According to r²SCAN+rVV10, spinel Al<sub>2</sub>MgS<sub>4</sub> has a ρ<sub>calc</sub> of 2.62 g/cm³, an energy above the convex hull of competing phases of 16 meV atom⁻¹ and a cohesive energy of 4.48 eV/atom.
At the r²SCAN+rVV10, from the Fermi surface level, AgTe3 (Im-3m) shows an average plasma frequency ω<sub>p</sub> of 6.75 eV.
At the r²SCAN level, Ni<sub>4</sub>SiP<sub>6</sub>S (R3) shows a ρ<sub>calc</sub> of 4.91 g/cm³, a cohesive energy of 4.32 eV/atom and a N(E<sub>F</sub>) of 0.02 per eV per atom.
At the r²SCAN+rVV10 level, NaRb<sub>2</sub>SbSe<sub>2</sub>S<sub>2</sub> (Fmm2) shows a maximum thickness-mode coupling k_t² for longitudinal bulk acoustic waves of 13.9 %, an e<sub>33</sub>,max of 0.52 C m⁻², a maximum effective transverse piezoelectric coefficient e<sub>31</sub>,f of 0.81 C m⁻², a maximum longitudinal piezoelectric voltage coefficient of 510.9 mV m/N, a maximum piezoelectric energy-harvesting FOM (e<sub>31</sub>,f)²/(ε_0ε_r) of 7.4 GPa and a hydrostatic piezoelectric strain constant of 3.5 pC/N.
At the r²SCAN level, the (11-22) facet of GaIrZrMg (P-3) shows a specific surface energy of 1.40 J/m².
According to r²SCAN, Ga<sub>2</sub>SrO<sub>4</sub> (C2) has an electron Fröhlich coupling constant α of 2.53, an E<sub>b</sub> of the large electron polaron of 118.1 meV, a m<sub>p</sub>* (large electron polaron) of 0.611 mₑ, a Fröhlich hole–LO-phonon coupling constant α of 5.50, a binding energy of the large hole polaron of 278.3 meV and an average energy of the polar LO modes of 45 meV.
At the r²SCAN level, the (116) surface of Nb3W (Cmmm) shows a specific surface energy of 2.51 J/m².
At the HSE06 level, chalcopyrite BeGeN<sub>2</sub> shows a heat of formation of -0.68 eV/atom.
According to Boltzmann equation in PET-MAD, on a structure that the potential relaxed and DFT didn't, AlSi<sub>2</sub>C<sub>2</sub>N (P6<sub>3</sub>mc) (temperature: 300) has a mean phonon thermal conductivity κ<sub>ph</sub> at 300 K from the Peierls-Boltzmann equation with a learned interatomic potential of 267.64 W/(m K), a lattice thermal conductivity (LTC) along the highest-LTC direction, MLFF-based BTE, 300 K of 300.20 W/(m K), a lowest directional lattice thermal conductivity at 300 K from the Boltzmann transport equation with a machine-learning interatomic potential of 202.53 W/(m K), a MLIP-based Boltzmann-transport lattice thermal conductivity anisotropy (highest/lowest direction) at 300 K of 1.48, a κ<sub>L</sub>,avg (300 K, isotopically pure, BTE, MLIP) of 279.12 W/(m K) and a phonon ⟨Γ/ω⟩ at 300 K (MLIP, BTE) of 0.19 %.
According to r²SCAN, WMg<sub>2</sub>O<sub>5</sub> (Cmcm) (temperature: 300, carriers: holes, doping: 19) has a P-wave modulus (AMSET input) of 217 GPa.
At the r²SCAN level, CaB<sub>2</sub>O<sub>4</sub>(II) shows a heat of formation of -2.94 eV/atom. In the lab, CaB2O4 (Pbcn) shows a formation enthalpy of -2022.1 kJ/mol (298 K).
At the Boltzmann equation in the hybrid HSE06 level, Cd<sub>4</sub>MgCeBa<sub>3</sub>LiAs<sub>7</sub> (R3m) (temperature: 300) shows an average lattice thermal conductivity at 300 K (HSE06) of 2.48 W/(m K), a smallest eigenvalue of κ<sub>lat</sub> (HSE06, phonon BTE, T = 300 K) of 1.59 W/(m K), a max/min LTC anisotropy at 300 K (DFT-HSE06 + BTE) of 1.83, a mean relative phonon linewidth at 300 K (BTE, HSE06) of 2.10 % and a κ<sub>C</sub>/(κ<sub>P</sub> + κ<sub>C</sub>) at 300 K (phonon BTE, HSE06) of 6.53 %.
At the r²SCAN level, Zr<sub>2</sub>ScC<sub>3</sub> (C2/m) shows an electrical resistivity of a square nanowire 8 nm wide at 300 K (r2SCAN, with any SOC correction) of 25.3 μΩ·cm, an electron Drude lifetime τ<sub>D</sub> at T = 300 K from r2SCAN, with spin–orbit correction if any of 18.1 fs, a phonon-limited resistivity at 77 K from the Ziman formula (r2SCAN, including any spin-orbit correction) of 0.40 μΩ·cm, an ω<sub>p</sub> (r2SCAN + SOC correction, if any) of 5.16 eV, a temperature coefficient of resistivity (TCR) due to electron-phonon scattering at 300 K of 0.512 % per K and a maximum-to-minimum directional resistivity ratio from r2SCAN with any spin-orbit coupling correction of 1.13.
At the r²SCAN level, BiY<sub>4</sub>O<sub>4</sub>Te (P4/mmm) shows a calculated band gap of 0.00 eV.
According to r²SCAN+rVV10, Nb<sub>2</sub>Hf<sub>2</sub>Ba<sub>3</sub>KO<sub>12</sub> (P4/mmm) (remark: the magnetic order is undecided) has a maximum atomic magnetic moment μ<sub>max</sub> of 0.16 μB, a volume magnetization μ<sub>0M</sub> of 0.03 T, a magnitude of the spin polarisation of the Fermi-level density of states of 26 % and a ferromagnetic stabilization energy relative to the lowest competing magnetic order of 0.0 meV per magnetic atom.
At the r²SCAN with the gap of HSE06, with independent particles level, AlAcO<sub>3</sub> (Pm-3m) shows a largest principal refractive index in the long-wavelength limit of 1.98 and a WDD single-effective-oscillator energy E<sub>o</sub> of 12.0 eV.
At the Boltzmann equation in PET-OMAD, on a structure that the potential relaxed and DFT didn't level, CdTe<sub>2</sub> (Pbca) (temperature: 300) shows an off-diagonal share of the lattice thermal conductivity at 300 K in an MLIP-based BTE calculation of 41.21 %, a fraction of the scattering of heat-carrying phonons arising from four-phonon (4ph) processes at 300 K in a Boltzmann transport calculation with a machine learning interatomic potential (MLIP) of 13.7 %, a phonon mean free path at which the normalized cumulative κ<sub>L</sub> reaches 0.5 (BTE with an MLFF, T = 300 K) of 4.6 nm, a BTE-calculated a-axis lattice thermal conductivity κ<sub>L</sub> at T = 300 K using a machine learning potential (MLP) of 0.46 W/(m K), a MLIP-based phonon thermal conductivity in the b direction at 300 K from Boltzmann transport theory of 0.43 W/(m K) and a κ<sub>L</sub>,c(300 K) from MLIP + phonon BTE of 0.47 W/(m K).
According to HSE06, BeCdSe<sub>2</sub> (I-42d) has a heat of formation of -0.81 eV/atom.
At the r²SCAN level, AlCdAgTeSe<sub>2</sub> (C222<sub>1</sub>) shows a bulk modulus B of 50 GPa.
According to r²SCAN, the (011) facet of FeMnSi<sub>2</sub> (P2<sub>1</sub>) has a specific surface energy of 1.83 J/m².
At the GGA-PBEsol level, Sc4Ir8GaAl2Sn (P4/mmm) shows a magnetization M of 0.00 μ_B/atom.
According to r²SCAN+rVV10, Ge<sub>4</sub>O<sub>3</sub>F<sub>9</sub> (R3) has a cell volume per atom of 12.8 A^3/atom.
According to GGA-PBEsol, GeSeS (I-42d) has a shear modulus μ of 2 GPa and a Young's modulus (Y) of 5 GPa.
At the r²SCAN+rVV10 level, α-MoO<sub>3</sub> (Pnma) shows a heat of formation of -2.07 eV/atom. Experiment gives MoO3 (Pnma) a formation enthalpy of -180.3 kcal/mol, or -1.955 eV/atom (orthorhombic MoO3 type, 298 K).